| Formula | Theory | Remark | Result |
|---|---|---|---|
| amorphous Ti38Al30Si17Nb15 oxide | r²SCAN+rVV10 | a learned potential made the glass | density (d) 3.545 g/cc; Young's modulus E 99.9 GPa; avg. CN of cations 4.92; mean bond length 1.854 angstrom; ΔE$_{f}$ -3.12 eV atom⁻¹ |
| amorphous Hf37Al33La30 oxide | r²SCAN+rVV10 | a learned potential made the glass | density (d) 6.607 g/cc; Young's modulus E 117 GPa; avg. CN of cations 5.90; mean bond length 2.172 angstrom; ΔE$_{f}$ -3.59 eV atom⁻¹ |
| non-crystalline Te$_{37}$Si$_{27}$Se$_{26}$S$_{10}$ | r²SCAN+rVV10 | a learned potential made the glass | density (d) 3.872 g/cc; Young's modulus E 13.2 GPa; average number of nearest neighbors per atom 2.57; mean bond length 2.413 angstrom; ΔE$_{f}$ -0.225 eV atom⁻¹ |
| non-crystalline Sb$_{51}$Te$_{36}$Si$_{13}$ | r²SCAN+rVV10 | a learned potential made the glass | density (d) 5.550 g/cc; Young's modulus E 25.2 GPa; average number of nearest neighbors per atom 2.87; mean bond length 2.786 angstrom; ΔE$_{f}$ 0.0724 eV atom⁻¹ |
| amorphous Si53B27Ti20 oxide | r²SCAN+rVV10 | a learned potential made the glass | density (d) 2.362 g/cc; Young's modulus E 50.7 GPa; avg. CN of cations 3.82; mean bond length 1.611 angstrom; ΔE$_{f}$ -2.91 eV atom⁻¹ |
| non-crystalline La$_{2}$O$_{3}$-SiO$_{2}$ (molar ratio 40.8:59.2) | r²SCAN+rVV10 | a learned potential made the glass | density (d) 4.990 g/cc; Young's modulus E 72.7 GPa; avg. CN of cations 5.93; mean bond length 2.269 angstrom; ΔE$_{f}$ -3.49 eV atom⁻¹ |
| a-Fe$_{51}$B$_{20}$Ni$_{18}$Nb$_{11}$ | DFT-r2SCAN | a learned potential made the glass | density (d) 7.722 g/cc; average number of nearest neighbors per atom 12.1; mean bond length 2.509 angstrom; ΔE$_{f}$ -0.0129 eV atom⁻¹ |
| non-crystalline Ta$_{2}$O$_{5}$-HfO$_{2}$-ZrO$_{2}$ (molar ratio 49.3:41.8:9) | r²SCAN+rVV10 | a learned potential made the glass | density (d) 7.919 g/cc; Young's modulus E 105 GPa; avg. CN of cations 5.95; mean bond length 2.017 angstrom; ΔE$_{f}$ -3.23 eV atom⁻¹ |
| non-crystalline In$_{2}$O$_{3}$-Al$_{2}$O$_{3}$ (36 mol% Al$_{2}$O$_{3}$, balance In$_{2}$O$_{3}$) | r²SCAN+rVV10 | a learned potential made the glass | density (d) 5.715 g/cc; Young's modulus E 118 GPa; avg. CN of cations 5.20; mean bond length 2.044 angstrom; ΔE$_{f}$ -2.29 eV atom⁻¹ |
| non-crystalline In$_{0.8}$Zn$_{0.2}$O$_{1.4}$ | r²SCAN+rVV10 | a learned potential made the glass | density (d) 6.726 g/cc; Young's modulus E 114 GPa; avg. CN of cations 5.36; mean bond length 2.139 angstrom; ΔE$_{f}$ -1.74 eV atom⁻¹ |
| non-crystalline Ta$_{2}$O$_{5}$-ZrO$_{2}$ (molar ratio 62.6:37.4) | r²SCAN+rVV10 | a learned potential made the glass | density (d) 7.093 g/cc; Young's modulus E 94.7 GPa; avg. CN of cations 5.78; mean bond length 2.000 angstrom; ΔE$_{f}$ -3.14 eV atom⁻¹ |
| amorphous Y48Al26Ta26 oxide | r²SCAN+rVV10 | a learned potential made the glass | density (d) 5.759 g/cc; Young's modulus E 114 GPa; avg. CN of cations 5.87; mean bond length 2.129 angstrom; ΔE$_{f}$ -3.50 eV atom⁻¹ |
| amorphous Hf58Sr31Ta11 oxide | r²SCAN+rVV10 | a learned potential made the glass | density (d) 7.721 g/cc; Young's modulus E 106 GPa; avg. CN of cations 6.39; mean bond length 2.242 angstrom; ΔE$_{f}$ -3.56 eV atom⁻¹ |
| amorphous Fe49Co36B15 | DFT-r2SCAN | a learned potential made the glass | density (d) 7.862 g/cc; average number of nearest neighbors per atom 12.4; mean bond length 2.477 angstrom; ΔE$_{f}$ 0.0204 eV atom⁻¹ |
| non-crystalline ZrO$_{2}$-Al$_{2}$O$_{3}$ (molar ratio 72.6:27.4) | r²SCAN+rVV10 | a learned potential made the glass | density (d) 4.590 g/cc; Young's modulus E 139 GPa; avg. CN of cations 5.62; mean bond length 2.011 angstrom; ΔE$_{f}$ -3.47 eV atom⁻¹ |
| non-crystalline Se$_{54.5}$As$_{34}$Si$_{11.5}$ | a learned potential | - | mass per unit volume 3.817 g/cc; total atomic number density 32.04 atoms/nm³; average number of nearest neighbors per atom 2.58 |